Within r2SCAN, Al5IrCa [P4/mmm] is found to have a nearest neighbours (Ir–Al) of 2.53 Å, a nearest neighbours (Al–Al) of 2.67 Å and a nearest neighbours (Ca–Al) of 3.00 Å.
Within r2SCAN, AuKCsH3 [P6_3/mmc] is found to have a nearest neighbours (Au–H) of 1.73 Å, a nearest neighbours (K–H) of 2.75 Å and a nearest neighbours (Cs–H) of 3.32 Å.
AgCuZr2 [Pmma] was studied in r2SCAN, where its nearest neighbours (Ag–Ag) equals 2.76 Å, its nearest neighbours (Cu–Ag) equals 2.77 Å and its nearest neighbours (Zr–Cu) equals 2.86 Å.
Within r2SCAN, ZrTiPd4 [Cmcm] is found to have a nearest neighbours (Ti–Pd) of 2.63 Å, a nearest neighbours (Zr–Pd) of 2.76 Å and a nearest neighbours (Pd–Pd) of 2.79 Å.
Mg5Zn12Ga2 [C2/m] was studied in r2SCAN, where its nearest neighbours (Zn–Zn) equals 2.52 Å, its nearest neighbours (Zn–Ga) equals 2.63 Å and its nearest neighbours (Mg–Zn) equals 2.79 Å.
AgYBaSe3 [P2_1/m] was studied in r²SCAN+rVV10, where its nearest neighbours (Ag–Se) equals 2.65 Å, its nearest neighbours (Y–Se) equals 2.86 Å and its nearest neighbours (Ba–Se) equals 3.26 Å.
Zn2As2O7 [C2/c] was studied in r2SCAN, where its nearest neighbours (As–O) equals 1.64 Å and its nearest neighbours (Zn–O) equals 1.94 Å.
Zr2Mo [Cmcm] was studied in r2SCAN, where its nearest neighbours (Zr–Mo) equals 2.72 Å.
C14H10ClN3Pd [C2/c] was studied in r²SCAN+rVV10, where its nearest neighbours (C–H) equals 1.08 Å, its nearest neighbours (C–N) equals 1.33 Å, its nearest neighbours (Pd–N) equals 1.88 Å and its nearest neighbours (Pd–Cl) equals 2.33 Å.
Within r²SCAN+rVV10, C20H20N4O6S2 [P-1] is found to have a nearest neighbours (H–N) of 1.02 Å, a nearest neighbours (C–H) of 1.08 Å, a nearest neighbours (C–N) of 1.33 Å, a nearest neighbours (C–C) of 1.36 Å and a nearest neighbours (O–S) of 1.46 Å.
Within r²SCAN+rVV10, Cs2OHI [P2_1/m] is found to have a nearest neighbours (O–H) of 0.97 Å, a nearest neighbours (Cs–O) of 2.83 Å and a nearest neighbours (H–I) of 3.44 Å.
Within r²SCAN+rVV10, SnY4SbN [Cmcm] is found to have a nearest neighbours (Y–N) of 2.32 Å, a nearest neighbours (Y–Sn) of 3.11 Å and a nearest neighbours (Y–Sb) of 3.13 Å.
In5IBr4 [C2/m] was studied in r²SCAN+rVV10, where its nearest neighbours (In–Br) equals 2.98 Å and its nearest neighbours (In–I) equals 3.32 Å.
Within r²SCAN+rVV10, (NH4)2CuF4·2H2O [C2/c] is found to have a nearest neighbours (H–O) of 0.99 Å, a nearest neighbours (N–H) of 1.03 Å, a nearest neighbours (H–F) of 1.56 Å and a nearest neighbours (Cu–F) of 1.91 Å.
C10H11ClCuN4O [P-1] was studied in r²SCAN+rVV10, where its nearest neighbours (O–H) equals 0.99 Å, its nearest neighbours (C–H) equals 1.08 Å, its nearest neighbours (C–N) equals 1.29 Å, its nearest neighbours (N–N) equals 1.34 Å, its nearest neighbours (Cu–N) equals 1.95 Å and its nearest neighbours (H–Cl) equals 2.09 Å.
BiFeYLa2 [P4/mmm] was studied in r²SCAN+rVV10, where its nearest neighbours (La–Fe) equals 2.50 Å, its nearest neighbours (Y–Fe) equals 2.77 Å and its nearest neighbours (Y–Bi) equals 3.54 Å.